[PBEsol] Sr2TiOsO6 in No. 225 (remark: without LO-TO splitting): highest zone-center phonon = 808 cm-1
[PET-OMat-S (machine-learned potential)] Mg2Hg4Se4TeS in Cm: lowest optical phonon at the zone centre (negative if imaginary) = 22.51 cm⁻¹
[r2SCAN] Mg3Lu4Al in No. 123, +2.4% biaxial strain in the (001) plane: strain normal to the (001) plane = -2.542 %
[HSE06] Be3HgZn3Se7 in No. 160, on the lattice of Be3HgZn3S7: calculated smallest direct gap = 2.258 eV
[B3LYP] KTlZn2P2 in No. 164, on the lattice of RbTlZn2P2: calculated band gap = 1.51 eV
[rSCAN] KHBr2 in No. 140: hole mass (harmonic mean over directions) = 1.050 m_e
[PET-OMat-S (machine-learned potential)] MnFe3 in No. 166: shear modulus (Hill average) = 82.17 GPa, Young's modulus (Hill average) = 212.3 GPa, elastic constant C11 = 300.7 GPa, elastic constant C12 = 113.7 GPa, elastic constant C13 = 98.19 GPa, elastic constant C33 = 309.5 GPa
[EV93] ReF6 in No. 162: calculated band gap = 0.00 eV
[MACE-MPA-0 (machine-learned potential)] SrIr2SiGe in I4mm: formation energy = -0.76 eV/atom
[PBEsol+SOC] MgZn3Se4 in P-43m: electron effective mass = 0.11 m_e
[r2SCAN] Ti4AuIn3 in No. 123: lattice constant a = 2.979 Å, lattice constant c = 16.58 Å, density = 8.274 g/cm³, mean distance to the nearest neighbour = 2.923 Å
[r2SCAN] SrNb2O6 in No. 51: hole mass (harmonic mean over directions) = 2.155 m_e, median energy of the optical transitions = 6.533 eV
[HSE06] Cu5Zn4In in No. 123, -0.8% uniaxial strain along [110]: density of states within about 0.2 eV of the Fermi level = 0.193 states/eV per atom, energy relative to the unstrained cell = 0.331 meV/atom, uniaxial stress, positive in tension = -1.116 GPa
[r2SCAN] VNbCN in No. 12, at 6 GPa: volume = 9.9 Å³/atom
[PET-OMat-S (machine-learned potential)] Tl3AsSeS2 in No. 8 (remark: doubtful: it includes the strain energy of another functional's geometry): formation energy = -0.31 eV/atom
[vdW-DF] WAu5 in No. 189: density of states within about 0.2 eV of the Fermi level = 0.677 states/eV per atom
[r2SCAN] Ni2Au3CuSn6 in No. 162, P-31m order with 33% unlike pairs: formation energy = -0.17 eV/atom
[LAK] SiGe3 in No. 156 (remark: doubtful: it includes the strain energy of another functional's geometry): formation energy = 0.04 eV/atom
[PET-OMAD-S (machine-learned potential)] RbTaP2O8 in No. 12: volume = 16.1 Å³/atom
[SOGGA] Cu2Fe2TeO6 in No. 12 (remark: doubtful: it includes the strain energy of another functional's geometry): formation energy = -0.75 eV/atom
[LDA] COSe in No. 160, +4.5% biaxial strain in the (10-10) plane: energy relative to the unstrained cell = 5.612 meV/atom, mean in-plane stress, positive in tension = 0.963 GPa
[TPSS] 4H-Ge in P63/mmc, +4.5% shear strain between [11-20] and [1-100] (remark: doubtful: the k-mesh, or the interpolation on it, may be too coarse): reflectance at 589 nm = 48.77 %, refractive index at 589 nm = 4.747 [experimental value: unstrained Ge (amorphous): refractive index = 4 (long-wavelength limit)]
[LDA] GaAl2Sb3 in No. 186 (remark: doubtful: it includes the strain energy of another functional's geometry): formation energy = -0.13 eV/atom
[PBEsol] Sc4Co2PdZn in No. 166, spins alternating (10-10) planes: volume = 16.1 Å³/atom
[r2SCAN] BaZrGeO5 in No. 15 (remark: doubtful): hole mass (harmonic mean over directions) = 0.950 m_e
[PBEsol] Nb2GaC in No. 160: density of states within about 0.2 eV of the Fermi level = 0.387 states/eV per atom, mean Fermi velocity = 4.826 10⁵ m/s, shear modulus (Hill average) = 119.9 GPa, Young's modulus (Hill average) = 297.9 GPa, elastic constant C11 = 347.2 GPa, elastic constant C12 = 96.07 GPa
[evGW0@r2SCAN] Hf4ZrS10 in No. 12: calculated band gap = 2.03 eV
[PBEsol] YGaH4F2 in No. 139: formation energy = -1.13 eV/atom
[PBEsol] Mg2ZnO3 in I4/mmm, -0.5% biaxial strain in the (100) plane (remark: without LO-TO splitting): highest zone-center phonon = 564 cm-1
[HSE06] Mg2SnGeP4 in No. 82: electron effective mass = 0.39 m_e
[r2SCAN] Ir5CoAl4 in No. 123: density of states within about 0.2 eV of the Fermi level = 0.270 states/eV per atom, spin polarisation near the Fermi level = -38.25 %, largest spin moment on one atom = 2.276 μB
[PBEsol] Fe5Pt2PdNi2 in P4/mmm, +1.2% biaxial strain in the (100) plane: magnetic moment = 1.61 μB/atom